Computed values

formula, symmetry, system, theory, surface energy σ [J m⁻²]
MnFe2, #63, (150) slab, r2SCAN meta-GGA, 1.92
FeV2S4, #12, (20-1) slab, r2SCAN meta-GGA, 0.37
Rb2NiAs2, Cmcm, "(110) surface, no spin", r2SCAN meta-GGA, 0.26
IrGe, #62, (010) slab, r2SCAN meta-GGA, 1.72